We ran DFT-PBEsol on KYCu2O4 (Amm2) and found that its lattice constant a is 3.836 Å, its lattice constant b is 3.461 Å, its lattice constant c is 15.88 Å, its density is 5.027 g/cm³ and its mean distance to the nearest neighbour is 1.981 Å.
When tetragonal Cu2PtO4 (I4_1/a) is calculated with DFT (LDA), the density of states within about 0.4 eV of the Fermi level is 0.494 states/eV per atom.
When a sheet of Sb is calculated with PET-OMat-S (machine-learned potential), the lowest optical phonon at the zone centre (negative if imaginary) is 161.3 cm⁻¹.
We ran DFT-PBEsol on tetragonal NiCoW8Si2 (P422) (-4.5% (001) biaxial strain) and found that its lattice constant a is 5.640 Å, its lattice constant c is 5.040 Å, its density is 17.03 g/cm³, its mean distance to the nearest neighbour is 2.449 Å, its shortest distance from Co to its first shell of neighbours is 2.443 Å and its longest distance from Co to its first shell of neighbours is 2.520 Å.
When orthorhombic ZnNiN2Cl2 (Amm2) is calculated with DFT-r2SCAN (remark: doubtful: it includes the strain energy of another functional's geometry), the energy of formation is 0.22 eV/atom.
We ran HSE06@PBE on orthorhombic Ga2AlSb3 (Imm2) (P = 8 GPa) and found that its theoretical band gap is 1.30 eV.
When trigonal TaTiN2 (P-3m1) is calculated with DFT-PBE, the lowest optical phonon at the zone centre (negative if imaginary) is 186.5 cm⁻¹.
We ran PBE+D3(BJ) on hexagonal MoWS2Te2 (P-6m2) (+1% [0001] uniaxial strain) (remark: without LO-TO splitting) and found that its top optical phonon is 432 cm-1.
We ran SevenNet-l3i5 (machine-learned potential) on ScSbSeTe2 (R3m) (remark: doubtful: it includes the strain energy of another functional's geometry) and found that its energy of formation is -0.75 eV/atom.
When rhombohedral scandium aluminate (R3c) is calculated with DFT-r2SCAN, the hole mass (harmonic mean over directions) is 1.104 m_e.
When orthorhombic Si3GeO8 (Pmmm) (+1.5% [100] uniaxial strain) is calculated with PET-OMat-S (machine-learned potential), the volume is 8.5 Å³/atom.
When D022 titanium trialuminide is calculated with DFT-PBEsol, the resistivity times mean free path, ρλ (in the basal plane) is 14.10 10⁻¹⁶ Ω m² and the resistivity times mean free path, ρλ (along c) is 15.16 10⁻¹⁶ Ω m².
When TiV2NbO8 (Pm) (-3% uniaxial strain along [001]) is calculated with PET-OMat-S (machine-learned potential) (remark: doubtful: it relaxed to a cell whose proportions differ from the given one's by over 8%), the energy relative to the unstrained cell is 1.545 meV/atom and the uniaxial stress, positive in tension is -0.907 GPa.
We ran DFT-PBE on orthorhombic CaBaNI (Pmm2) and found that its lowest optical phonon at the zone centre (negative if imaginary) is 26.10 cm⁻¹.
We ran DFT-PBE on ScAl5N6 (R3) (+1% biaxial strain in the (11-20) plane) and found that its theoretical smallest direct gap is 4.093 eV.
When rhombohedral NiCuSeTe (R3m) is calculated with PET-OMat-S (machine-learned potential), the volume is 17.8 Å³/atom.
We ran SevenNet-l3i5 (machine-learned potential) on Ge3Si3N8 (C2) and found that its lowest optical phonon at the zone centre (negative if imaginary) is 170.5 cm⁻¹.
We ran DFT-PBE on tetragonal Mo2W2GeSi7 (P4mm) and found that its energy of formation is -0.36 eV/atom.
We ran DFT-PBEsol on InBN2 (P-6m2) and found that its volume is 11.5 Å³/atom.
When monoclinic NbTaP2 (Cm) (P = 6 GPa) is calculated with DFT-PBE, the longest distance from Nb to its first shell of neighbours is 2.521 Å and the change in volume is -2.838 %.
We ran DFT (LDA) on NaCl-type barium sulfide and found that its static permittivity is 14.4. In the lab, it shows a static permittivity of 11.3.
We ran SevenNet-l3i5 (machine-learned potential) on hexagonal SnIn2CdO6 (P-6m2) and found that its energy of formation is -1.30 eV/atom.
When orthorhombic TiSiTaC3 (C222_1) is calculated with PET-OMAD-S (machine-learned potential), the transverse speed of sound in a polycrystal is 3.226 km/s and the elastic Debye temperature is 466.0 K.
We ran PBE+D3 on hexagonal Al6N5P (P-6m2) and found that its theoretical smallest direct gap is 1.455 eV.
We ran DFT-PBEsol on a two-dimensional crystal of molybdenum dioxide and found that its mean distance to the nearest neighbour is 2.024 Å, its height between the outermost atoms is 2.438 Å, its lattice constant a is 2.798 Å and its mean distance from the O site to its 3 nearest neighbours is 2.024 Å.
We ran HSE03 on a two-dimensional crystal of Bi5SbS9 (in-plane εxx = εyy = +2%) and found that its electron affinity is 5.45 eV.
When SnGeO4 (I-4m2) is calculated with MACE-MPA-0 (machine-learned potential), the bulk modulus is 148 GPa.
We ran DFT-PBE on tetragonal Zn2SSe (P-4m2) and found that its lowest optical phonon at the zone centre (negative if imaginary) is 78.44 cm⁻¹.
We ran DFT-PBEsol on orthorhombic Au4Li12SO11 (Amm2) (+1.5% [010] uniaxial strain) and found that its volume is 11.2 Å³/atom.
We ran MACE-MPA-0 (machine-learned potential) on hexagonal PbHgRu4 (P-6m2) and found that its bulk modulus is 189 GPa.
When Cd2In3GaO8 (R-3m) is calculated with HSE06@PBE, the theoretical smallest direct gap is 2.369 eV.
We ran r²SCAN+SOC on hexagonal CrMo3N4 (P-6m2) (+1.6% (0001) biaxial strain, out-of-plane dimension fixed) and found that its density of states within about 0.2 eV of the Fermi level is 0.535 states/eV per atom, its energy relative to the unstrained cell is 12.06 meV/atom and its mean in-plane stress, positive in tension is 12.15 GPa.